Simulation summary

Crystal  System  Functional  Remark  Energy of the singlet relative to the triplet [kJ/mol]
gaseous Mo(NH2NH)Br3  -  ωB97M-V//ωB97X-D3(BJ)  the singlet is spin-contaminated, so the true gap may be twice this  33.3
gaseous Mo(OH)4  -  PBE0-D3(BJ)//ωB97X-D3(BJ)  the singlet is spin-contaminated, so the true gap may be twice this  32.1
gaseous Ni((CH3)3CNH)Cl  -  PW6B95-D3(BJ)//ωB97X-D3(BJ)  the singlet is spin-contaminated, so the true gap may be twice this  37.6
gaseous RhO(hfac)(CO)2  hfac: hexafluoroacetylacetonate  PBE0-D3(BJ)//ωB97X-D3(BJ)  a species has a lower, rearranged form  17.0
gaseous Mo(CH3)2Cl2  -  r²SCAN-D4//ωB97X-D3(BJ)  the singlet is spin-contaminated, so the true gap may be twice this  47.3
gaseous Mo(NH2)2Cl2  -  PBE0-D3(BJ)//ωB97X-D3(BJ)  -  22.6
gaseous Rh(acac)Cl2  acac: acetylacetonate  PW6B95-D3(BJ)//ωB97X-D3(BJ)  -  7.9
gaseous Mo(OSi(NH2)3)(N(CH3)2)3  -  ωB97M-V//ωB97X-D3(BJ)  -  7.6